Formula  Symmetry  Case  Method  Remark  Result
bismuth magnesium oxide (Bi$_{2}$MgO$_{4}$)  C2/m  Bi self-interstitial  r2SCAN with HSE06 band edges  -  zero-phonon transition energy for hole capture by the q = -1 defect 2.28 eV; relaxation energy for hole capture in charge state -1 0.56 eV; vertical emission energy for radiative hole capture by the -1 state 1.72 eV; PL band width W(300 K) for hole capture by the -1 state 0.44 eV
AgAlGe$_{2}$O$_{6}$  C2/c  vacant Ag site  r2SCAN with HSE06 band edges  further charges may be stable  zero-phonon line energy E$_{ZPL}$ for capture of an electron by the defect with charge 0 1.87 eV; relaxation energy E$_{rel}$ (electron capture, initial charge 0) 0.87 eV; avg. phonon energy (e⁻ capture at q = 0) 67 meV; Huang–Rhys factor S (lower bound, electron capture, q = 0) 13.0; classical barrier for nonradiative electron capture in the 0 charge state 0.29 eV; luminescence band maximum for radiative capture of an electron by the defect with charge 0 1.00 eV